Calculated properties

## ScCoBC [Pmc21, #26]
GGA-PBEsol results
average volume per atom: 10.7 Å³/atom